Computed values

When orthorhombic intermetallic Nb₁₅Co in Cmmm (uniaxial [010] strain of +0.8%) is calculated with HSE06, the calculated band gap is 0.0 eV.
When cubic Co₂GaGe (cobalt gallium germanide) in Fm-3m (+2.25% strain along the [111] axis, no transverse cell relaxation) is calculated with SCAN+rVV10, the DOS near E_F (about ±0.2 eV) is 0.327 states/eV per atom, the average electron speed at the Fermi level is 6.005 10⁵ m/s, the DOS spin polarization near E_F is 16.54 % and the largest local magnetic moment (spin contribution) is 0.834 Bohr magnetons.
When graţianite (Bi₂MnS₄) (↑↓↑↓ spin stacking of (001) planes) is calculated with GW (G₀W₀@r2SCAN), the calculated band gap is 1.6 eV.
We ran PBEsol on tetragonal AsSbSc in P4/nmm and found that its theoretical density is 6.122 g/cm3, its mean nearest-neighbour distance is 2.740 Å, its a-axis lattice constant is 4.078 Å, its c lattice constant is 7.883 Å and its Sc-site bond length averaged over the 9 nearest neighbours is 3.016 Å.
When rhombohedral Hf₃SeTe₂ in R32 is calculated with LDA (remark: without LO-TO splitting), the highest phonon wavenumber at q = 0 (without LO–TO splitting) is 210 cm^-1.
We ran PBEsol on hexagonal La₃CoAlS₇ (lanthanum cobalt aluminum sulfide) in P6₃ (FM state) (remark: doubtful) and found that its average volume per atom is 21 Å3/atom.
When hexagonal ZrScP₄ (zirconium scandium phosphide) in P6/mmm is calculated with HSE06, the DOS near E_F (about ±0.2 eV) is 0.448 states/eV per atom.
When Sr2YBiO2Te3 in Cm is calculated with HSE12s, the calculated band gap is 2.4 eV.
When CuGa2SbSe2 in I-4m2 is calculated with HSE06, the calculated E_g^dir is 0.302 eV.
We ran r²SCAN on tetragonal intermetallic Nb₄VRh₅ in P4/mmm (+1.5% isotropic strain within the (001) plane) and found that its a-axis lattice constant is 2.873 Å, its c lattice constant is 18.71 Å, its theoretical density is 10.07 g/cm3, its mean nearest-neighbour distance is 2.729 Å, its shortest V–X distance (X in the first shell) is 2.594 Å and its d_max from V to its first coordination shell is 2.873 Å.
We ran PET-OMat-S (machine-learned potential) on LaCeNi2Bi2 in P-4m2 and found that its C44 is 24.85 GPa, its VRH Poisson's ratio is 0.277, its longitudinal acoustic velocity (polycrystalline average) is 3.623 km/s, its shear sound speed (polycrystalline) is 2.014 km/s and its θ_D from elastic constants is 229.1 K.
We ran MACE-MPA-0 (machine-learned potential) on trigonal PbMg₂S₃ (lead magnesium sulfide) in P3m1 and found that its C11 is 55.52 GPa, its C12 is 39.26 GPa, its C13 is 28.84 GPa, its C33 is 84.47 GPa and its C44 is -7.62 GPa.
When Bi2MnAlO6 in P4/mmm is calculated with SevenNet-0 (machine-learned potential) (remark: without LO-TO splitting), the highest phonon wavenumber at q = 0 (without LO–TO splitting) is 577 cm^-1.
We ran HSE06 on cubic Al₂La₆NO in Fm-3m (-3% isotropic strain within the (110) plane) and found that its calculated band gap is 0.0 eV.
When orthorhombic YB (yttrium boride) in Cmcm is calculated with HISS, the DOS near E_F (about ±0.2 eV) is 0.471 states/eV per atom and the average electron speed at the Fermi level is 5.067 10⁵ m/s.
When PtFe4Ni3 in C2 is calculated with PBEsol, the net magnetization is 1.6 μB/atom.
When orthorhombic intermetallic Ba₅Sr₃Ca₂Zn₂ in Imm2 is calculated with PBEsol, the DOS near E_F (about ±0.4 eV) is 1.292 states/eV per atom.
When tetragonal B₂O₇SiZn₂ in P-42₁m is calculated with SevenNet-0 (machine-learned potential) (remark: without LO-TO splitting), the highest phonon wavenumber at q = 0 (without LO–TO splitting) is 1124 cm^-1.
When hexagonal Hg₂WMoN₄ (mercury tungsten molybdenum nitride) in P-6m2 is calculated with r²SCAN, the average volume per atom is 13 Å3/atom.
We ran rVV10 on rhombohedral NbS₂ (niobium sulfide) in R-3m (uniaxial [11-20] strain of -3%) and found that its average volume per atom is 20 Å3/atom.
When rhombohedral FePdSe₄ (iron palladium selenide) in R-3 is calculated with PBEsol, the E_form is -0.3 eV per atom.
When triclinic C₂₈H₂₆Pb₂ in P-1 is calculated with r2SCAN+D3(BJ), the E_form is 0.1 eV per atom.
When InFeIr2 in Fm-3m (on the lattice of MgFeIr2) is calculated with PBEsol+DMFT, the max. long-lived d moment (PM state) is 2.869 Bohr magnetons and the largest instantaneous d-electron local moment is 3.011 Bohr magnetons.
When orthorhombic Ga₂Li₂SSe₃ in Fmm2 is calculated with r²SCAN, the directional harmonic mean hole mass ⟨1/m_h*⟩⁻¹ is 0.571 m_0.